Calculated properties

In0.5Al0.5As0.4375Sb0.5625–AlSb heterointerface, coherently strained to (001)-oriented AlSb; HSE06 with spin–orbit coupling; E_c(AlSb) - E_c(In0.5Al0.5As0.4375Sb0.5625) 0.578 eV; E_v(In0.5Al0.5As0.4375Sb0.5625) - E_v(AlSb) 0.0116 eV; calculated bandgap of In0.5Al0.5As0.4375Sb0.5625 0.954 eV; calculated bandgap of AlSb 1.54 eV
Hg0.6875Cd0.3125S0.5Te0.5–Cd0.125Mg0.875S0.375Te0.625 heterointerface, coherently strained to (001)-oriented Zn0.25Mg0.75Te; HSE06 with spin–orbit coupling; E_c(Cd0.125Mg0.875S0.375Te0.625) - E_c(Hg0.6875Cd0.3125S0.5Te0.5) 1.69 eV; E_v(Hg0.6875Cd0.3125S0.5Te0.5) - E_v(Cd0.125Mg0.875S0.375Te0.625) 0.585 eV; calculated bandgap of Hg0.6875Cd0.3125S0.5Te0.5 0.226 eV; calculated bandgap of Cd0.125Mg0.875S0.375Te0.625 2.51 eV
AlAs1−xPx (x = 0.8125)–GaAs heterointerface, coherently strained to (001)-oriented GaP0.875Sb0.125; HSE06 with spin–orbit coupling; E_c(GaAs) - E_c(AlAs0.1875P0.8125) 0.420 eV; E_v(AlAs0.1875P0.8125) - E_v(GaAs) -1.11 eV; calculated bandgap of AlAs0.1875P0.8125 2.12 eV; calculated bandgap of GaAs 1.43 eV
In0.1875Al0.125Ga0.6875As0.9375P0.0625–GaAs1−xPx (x = 0.3125) heterointerface, coherently strained to (001)-oriented GaAs; HSE06 with spin–orbit coupling; E_c(GaAs0.6875P0.3125) - E_c(In0.1875Al0.125Ga0.6875As0.9375P0.0625) 0.204 eV; E_v(In0.1875Al0.125Ga0.6875As0.9375P0.0625) - E_v(GaAs0.6875P0.3125) 0.0583 eV; calculated bandgap of In0.1875Al0.125Ga0.6875As0.9375P0.0625 1.29 eV; calculated bandgap of GaAs0.6875P0.3125 1.55 eV
CdS0.5625Se0.25Te0.1875–CdS1−xTex (x = 0.1875) heterointerface, coherently strained to (001)-oriented CdS0.8125Te0.1875; HSE06 with spin–orbit coupling; E_c(CdS0.8125Te0.1875) - E_c(CdS0.5625Se0.25Te0.1875) 0.0214 eV; E_v(CdS0.5625Se0.25Te0.1875) - E_v(CdS0.8125Te0.1875) 0.0465 eV; calculated bandgap of CdS0.5625Se0.25Te0.1875 1.47 eV; calculated bandgap of CdS0.8125Te0.1875 1.53 eV
BaxPb1−xHfO3 (x = 0.5)–Ba0.5Pb0.5Hf0.5Ti0.5O3 heterointerface, coherently strained to (001)-oriented BaHf0.25Ti0.75O3; a dielectric-dependent hybrid with spin–orbit coupling (remark: this method failed a lab check: barrier for electrons); E_c(Ba0.5Pb0.5Hf0.5Ti0.5O3) - E_c(Ba0.5Pb0.5HfO3) -0.366 eV
KNbO3–CaZrxTi1−xO3 (x = 0.75) heterointerface, coherently strained to (001)-oriented CaZr0.75Ti0.25O3; a dielectric-dependent hybrid with spin–orbit coupling (remark: this method failed a lab check: barrier for electrons); E_c(CaZr0.75Ti0.25O3) - E_c(KNbO3) 1.66 eV
Zn0.1875Cd0.8125Se/Cd0.5Mg0.5S0.25Se0.4375Te0.3125 on InP(001); HSE06 with spin–orbit coupling; E_c(Cd0.5Mg0.5S0.25Se0.4375Te0.3125) - E_c(Zn0.1875Cd0.8125Se) 0.570 eV; E_v(Zn0.1875Cd0.8125Se) - E_v(Cd0.5Mg0.5S0.25Se0.4375Te0.3125) -0.124 eV; calculated bandgap of Zn0.1875Cd0.8125Se 1.46 eV; calculated bandgap of Cd0.5Mg0.5S0.25Se0.4375Te0.3125 1.90 eV
GaAs0.8125Sb0.1875/Al0.0625Ga0.9375As on GaAs(001); HSE06 with spin–orbit coupling; E_c(Al0.0625Ga0.9375As) - E_c(GaAs0.8125Sb0.1875) 0.0445 eV; E_v(GaAs0.8125Sb0.1875) - E_v(Al0.0625Ga0.9375As) 0.340 eV; calculated bandgap of GaAs0.8125Sb0.1875 0.989 eV; calculated bandgap of Al0.0625Ga0.9375As 1.37 eV
AlAs/In0.125Ga0.875As on GaAs(001); HSE06 with spin–orbit coupling; E_c(In0.125Ga0.875As) - E_c(AlAs) -0.246 eV; E_v(AlAs) - E_v(In0.125Ga0.875As) -0.636 eV; calculated bandgap of AlAs 1.97 eV; calculated bandgap of In0.125Ga0.875As 1.09 eV
GaSb–GaAs1−xSbx (x = 0.125) heterointerface, coherently strained to (001)-oriented GaAs0.4375Sb0.5625; HSE06 with spin–orbit coupling; E_c(GaAs0.875Sb0.125) - E_c(GaSb) -0.680 eV; E_v(GaSb) - E_v(GaAs0.875Sb0.125) 0.518 eV; calculated bandgap of GaSb 0.666 eV; calculated bandgap of GaAs0.875Sb0.125 0.505 eV
AlxGa1−xSb (x = 0.875)–AlxGa1−xSb (x = 0.75) heterointerface, coherently strained to (110)-oriented GaSb; HSE06 with spin–orbit coupling; E_c(Al0.75Ga0.25Sb) - E_c(Al0.875Ga0.125Sb) 0.0170 eV; E_v(Al0.875Ga0.125Sb) - E_v(Al0.75Ga0.25Sb) -0.0542 eV; calculated bandgap of Al0.875Ga0.125Sb 1.38 eV; calculated bandgap of Al0.75Ga0.25Sb 1.34 eV
Ge0.875Sn0.125/Ge on Ge0.9Sn0.1(001); HSE06 with spin–orbit coupling; E_c(Ge) - E_c(Ge0.875Sn0.125) 0.137 eV; E_v(Ge0.875Sn0.125) - E_v(Ge) 0.0670 eV; calculated bandgap of Ge0.875Sn0.125 0.280 eV; calculated bandgap of Ge 0.484 eV
Hg0.6875Mg0.3125S/CdS on CdS(001); HSE06 with spin–orbit coupling; E_c(CdS) - E_c(Hg0.6875Mg0.3125S) 0.474 eV; E_v(Hg0.6875Mg0.3125S) - E_v(CdS) 0.318 eV; calculated bandgap of Hg0.6875Mg0.3125S 1.32 eV; calculated bandgap of CdS 2.11 eV
InxGa1−xAs (x = 0.4375)–In0.0625Al0.5625Ga0.375As heterointerface, coherently strained to (001)-oriented InP; HSE06 with spin–orbit coupling; E_c(In0.0625Al0.5625Ga0.375As) - E_c(In0.4375Ga0.5625As) 0.693 eV; E_v(In0.4375Ga0.5625As) - E_v(In0.0625Al0.5625Ga0.375As) 0.176 eV; calculated bandgap of In0.4375Ga0.5625As 0.627 eV; calculated bandgap of In0.0625Al0.5625Ga0.375As 1.50 eV
InxGa1−xAs (x = 0.375)–In0.75Ga0.25As0.875P0.125 heterointerface, coherently strained to (001)-oriented InP; HSE06 with spin–orbit coupling; E_c(In0.75Ga0.25As0.875P0.125) - E_c(In0.375Ga0.625As) -0.0733 eV; E_v(In0.375Ga0.625As) - E_v(In0.75Ga0.25As0.875P0.125) 0.0365 eV; calculated bandgap of In0.375Ga0.625As 0.602 eV; calculated bandgap of In0.75Ga0.25As0.875P0.125 0.565 eV
LaYO3–BaxSr1−xZrO3 (x = 0.5) heterointerface, coherently strained to (001)-oriented Ba0.5Sr0.5ZrO3; a dielectric-dependent hybrid with spin–orbit coupling (remark: this method failed a lab check: barrier for electrons); E_c(Ba0.5Sr0.5ZrO3) - E_c(LaYO3) -1.69 eV
Mg0.3125Zn0.6875O/ZnO on ZnO(10−10); HSE06 with spin–orbit coupling; E_c(ZnO) - E_c(Mg0.3125Zn0.6875O) -0.402 eV; calculated bandgap of Mg0.3125Zn0.6875O 3.12 eV; calculated bandgap of ZnO 2.47 eV
Zn0.375Cd0.625Se/Zn0.5625Cd0.4375S0.75Se0.1875Te0.0625 on InP(001); HSE06 with spin–orbit coupling; E_c(Zn0.5625Cd0.4375S0.75Se0.1875Te0.0625) - E_c(Zn0.375Cd0.625Se) 0.250 eV; E_v(Zn0.375Cd0.625Se) - E_v(Zn0.5625Cd0.4375S0.75Se0.1875Te0.0625) 0.0852 eV; calculated bandgap of Zn0.375Cd0.625Se 1.62 eV; calculated bandgap of Zn0.5625Cd0.4375S0.75Se0.1875Te0.0625 1.95 eV
In0.9375Al0.0625As0.875Sb0.125–In0.5625Al0.4375As0.5625Sb0.4375 heterointerface, coherently strained to (001)-oriented GaSb; HSE06 with spin–orbit coupling; E_c(In0.5625Al0.4375As0.5625Sb0.4375) - E_c(In0.9375Al0.0625As0.875Sb0.125) 0.664 eV; E_v(In0.9375Al0.0625As0.875Sb0.125) - E_v(In0.5625Al0.4375As0.5625Sb0.4375) -0.0178 eV; calculated bandgap of In0.9375Al0.0625As0.875Sb0.125 0.250 eV; calculated bandgap of In0.5625Al0.4375As0.5625Sb0.4375 0.896 eV
In0.25Al0.4375Ga0.3125N–GaN heterointerface, coherently strained to (0001)-oriented ZnO; HSE06 with spin–orbit coupling; E_c(GaN) - E_c(In0.25Al0.4375Ga0.3125N) 0.157 eV
β-AlxIn1−xGaO3 (x = 0.75)–β-Ga2O3 heterointerface, coherently strained to (001)-oriented β-Al0.75In0.25GaO3; a dielectric-dependent hybrid with spin–orbit coupling; E_c(β-Ga2O3) - E_c(β-Al0.75In0.25GaO3) -0.428 eV; calculated bandgap of β-Al0.75In0.25GaO3 5.50 eV; calculated bandgap of β-Ga2O3 5.04 eV
InxAl1−xN (x = 0.0625)–AlxGa1−xN (x = 0.75) heterointerface, coherently strained to (0001)-oriented AlN; HSE06 with spin–orbit coupling; E_c(Al0.75Ga0.25N) - E_c(In0.0625Al0.9375N) -0.000932 eV; calculated bandgap of In0.0625Al0.9375N 4.97 eV; calculated bandgap of Al0.75Ga0.25N 5.04 eV
In0.9375Al0.0625As0.875Sb0.125–In0.375Al0.625As0.6875Sb0.3125 heterointerface, coherently strained to (001)-oriented GaSb; HSE06 with spin–orbit coupling; E_c(In0.375Al0.625As0.6875Sb0.3125) - E_c(In0.9375Al0.0625As0.875Sb0.125) 0.786 eV; E_v(In0.9375Al0.0625As0.875Sb0.125) - E_v(In0.375Al0.625As0.6875Sb0.3125) 0.0403 eV; calculated bandgap of In0.9375Al0.0625As0.875Sb0.125 0.250 eV; calculated bandgap of In0.375Al0.625As0.6875Sb0.3125 1.08 eV
InAs0.6875Sb0.3125/In0.75Ga0.25As0.5625Sb0.4375 on InAs0.6875Sb0.3125(110); HSE06 with spin–orbit coupling (remark: a layer has next to no gap); E_c(In0.75Ga0.25As0.5625Sb0.4375) - E_c(InAs0.6875Sb0.3125) 0.113 eV; E_v(InAs0.6875Sb0.3125) - E_v(In0.75Ga0.25As0.5625Sb0.4375) -0.0766 eV; calculated bandgap of InAs0.6875Sb0.3125 0.000237 eV; calculated bandgap of In0.75Ga0.25As0.5625Sb0.4375 0.0366 eV
ZnS1−xSex (x = 0.8125)–ZnSe heterointerface, coherently strained to (001)-oriented GaAs; HSE06 with spin–orbit coupling; E_c(ZnSe) - E_c(ZnS0.1875Se0.8125) -0.0124 eV; E_v(ZnS0.1875Se0.8125) - E_v(ZnSe) -0.0680 eV; calculated bandgap of ZnS0.1875Se0.8125 2.40 eV; calculated bandgap of ZnSe 2.32 eV
In0.5Al0.5As/In0.6875Al0.3125As on InP(110); HSE06 with spin–orbit coupling; E_c(In0.6875Al0.3125As) - E_c(In0.5Al0.5As) -0.216 eV; E_v(In0.5Al0.5As) - E_v(In0.6875Al0.3125As) -0.180 eV; calculated bandgap of In0.5Al0.5As 1.42 eV; calculated bandgap of In0.6875Al0.3125As 1.02 eV
InxGa1−xAs (x = 0.375)–InxGa1−xAs (x = 0.5) heterointerface, coherently strained to (001)-oriented In0.375Ga0.625As; HSE06 with spin–orbit coupling; E_c(In0.5Ga0.5As) - E_c(In0.375Ga0.625As) -0.00256 eV; E_v(In0.375Ga0.625As) - E_v(In0.5Ga0.5As) -0.0323 eV; calculated bandgap of In0.375Ga0.625As 0.743 eV; calculated bandgap of In0.5Ga0.5As 0.708 eV
InxGa1−xSb (x = 0.25)–AlxGa1−xSb (x = 0.8125) heterointerface, coherently strained to (001)-oriented In0.9375Ga0.0625As; HSE06 with spin–orbit coupling; E_c(Al0.8125Ga0.1875Sb) - E_c(In0.25Ga0.75Sb) 0.428 eV; E_v(In0.25Ga0.75Sb) - E_v(Al0.8125Ga0.1875Sb) 0.438 eV; calculated bandgap of In0.25Ga0.75Sb 0.426 eV; calculated bandgap of Al0.8125Ga0.1875Sb 1.29 eV
AlxGa1−xAs (x = 0.75)–AlxGa1−xAs (x = 0.25) heterointerface, coherently strained to (001)-oriented AlAs; HSE06 with spin–orbit coupling; E_c(Al0.25Ga0.75As) - E_c(Al0.75Ga0.25As) -0.0752 eV; E_v(Al0.75Ga0.25As) - E_v(Al0.25Ga0.75As) -0.298 eV; calculated bandgap of Al0.75Ga0.25As 1.97 eV; calculated bandgap of Al0.25Ga0.75As 1.60 eV
Si1−xGex (x = 0.75)–Ge1−xSnx (x = 0.03125) heterointerface, coherently strained to (001)-oriented Si0.25Ge0.75; HSE06 with spin–orbit coupling; E_c(Ge0.96875Sn0.03125) - E_c(Si0.25Ge0.75) -0.0103 eV; E_v(Si0.25Ge0.75) - E_v(Ge0.96875Sn0.03125) -0.323 eV; calculated bandgap of Si0.25Ge0.75 0.925 eV; calculated bandgap of Ge0.96875Sn0.03125 0.591 eV
Zn0.25Cd0.75Se0.3125Te0.6875–CdxMg1−xTe (x = 0.75) heterointerface, coherently strained to (001)-oriented CdTe; HSE06 with spin–orbit coupling; E_c(Cd0.75Mg0.25Te) - E_c(Zn0.25Cd0.75Se0.3125Te0.6875) 0.422 eV; E_v(Zn0.25Cd0.75Se0.3125Te0.6875) - E_v(Cd0.75Mg0.25Te) 0.155 eV; calculated bandgap of Zn0.25Cd0.75Se0.3125Te0.6875 1.07 eV; calculated bandgap of Cd0.75Mg0.25Te 1.64 eV